Crystal & Space group & Theory & Result \\
\hline
YbAg2 & I4/mmm & DFT (r2SCAN) & mass density 10.1 g/cm^3 \\
TiNiRh4Zn2 & P4/mmm & DFT (r2SCAN) & free-carrier plasma frequency 2.99 eV; root mean square (RMS) electron velocity on the Fermi surface 4.58 ×10⁵ m/s; λ × ρ_0 28.0 ×10⁻¹⁶ Ω m²; lowest plasma frequency ω_p 2.55 eV; ħω_p (max) 3.18 eV; ρλ product along the best axis 24.7 ×10⁻¹⁶ Ω m² \\